Calculated properties

Q: What does HISS give for V_O near the GeO2/Ge(001) interface (2.7 Å deep in the a-GeO2 layer measured from interface 1, bonded to 2 Ge) (remark: one site in one model; one charge is only metastable; includes a wider rearrangement of the stack; the carrier is trapped on other atoms nearby; its rebonding leaves an atom further out short of a bond; a charge may be bound only by the small cell; the same calculation in HSE06 missed its lab check)?
A: The transition level above valence band of Ge (0/-1) is 1.25 eV.